Compound; Symmetry; Method; Result
Fe2CoB2; P4/mbm; r2SCAN; net spin moment 1.25 μB per atom
Ag₃SbO₄; P4₁22; HSE06; calculated minimum direct band gap 1.45 eV